Computed values

Task: estimate the PBEsol+DMFT result for Ta2FeInO8 (space group Cm).
Answer: largest lasting moment of a d shell in the paramagnet 4.729 μB and largest instantaneous moment of a d shell 4.755 μB

Q: What does OFR2 give for ordered BeGe0.5Si0.5P2 (space group I-4)?
A: The formation energy is -0.36 eV per atom.